{"compound": "LaOs2Si2", "space_group": "I4/mmm", "system": "(100) surface, 6.3 Å film", "method": "r2SCAN", "γ_surf [J/m^2]": 2.31}
{"compound": "Sr2CuO4", "system": "slab model of the (001) surface, approximately 12 Å thick, indexed in the ordered unit cell, with Ba on the outermost Sr sites", "method": "LDA", "calculated electronic band gap [eV]": 0.00}
{"compound": "(11-20)-oriented MgBe3O4 surface", "space_group": "P3m1, No. 156", "system": "film thickness 7.2 Å", "method": "PBE", "average distance from each atom to its closest neighbor [Å]": 1.641, "slab thickness d between the centres of the outermost atoms [Å]": 6.445, "minimum nearest-neighbour distance [Å]": 1.524}
{"compound": "L12 Pt3Zn", "space_group": "Pm-3m", "system": "(111) surface, 4.5 Å film", "method": "PW91", "N(E) within ~0.2 eV of EF [states/eV per atom]": 1.056}
{"compound": "ordered Hf0.5Zr0.5TaSe4", "system": "2D sheet", "method": "PBEsol", "remark": "doubtful", "N(E) within ~0.4 eV of EF [states/eV per atom]": 0.406}
{"compound": "(001)-oriented baddeleyite-type TaNO surface", "system": "film thickness 10.2 Å", "method": "PBE", "remark": "doubtful: it includes the strain energy of another functional's geometry", "γ_surf [J/m^2]": 1.55}
{"compound": "(100)-oriented Al3As2Sb surface", "space_group": "Imm2, No. 44", "system": "film thickness 6.2 Å", "method": "HSE06", "IP [eV]": 5.64}
{"compound": "ordered MgSn0.5Si0.5N2", "space_group": "I-4, No. 82", "method": "PBEsol", "conduction-band effective mass [mₑ]": 0.26}